Br₃Ce₂Cl₃ [Pm, #6]; GGA-PBE; min. Cl–1NN distance 2.893 Å; d_max from Cl to its first coordination shell 3.617 Å
Cl₃Si [C2/m, #12]; r2SCAN+D3(BJ); min. Cl–1NN distance 2.030 Å; d_max from Cl to its first coordination shell 2.032 Å